Q³ α-cristobalite SiO₂(101) surface (4.9 SiOH nm⁻²), band of the Si-O stretch of O bonded to Ru and Si (one mode per cell) at the reacting site after the step O-H* + Ru(EtCp)(dmpd) → O-Ru(EtCp)* + Hdmpd (dmpd = 2,4-dimethylpentadienyl), 1.6 nm² cell by rev-vdW-DF2 (remark: not checked against measurements; the product may have lower forms) => IR band intensity per simulation cell (electric field along the surface normal) 220 km/mol
H-passivated Si(100)-2×1 surface made up of H–Si–Si–H dimers, band of the bend of SiH bonded to three Si (2 modes per cell) at the reacting site after the step Si-H* + MoO2Cl2 → Si-MoO2Cl* + HCl, 1.2 nm² cell by rev-vdW-DF2 (remark: not checked against measurements; the product may have lower forms) => IR band intensity per simulation cell (electric field along the surface normal) 0.2 km/mol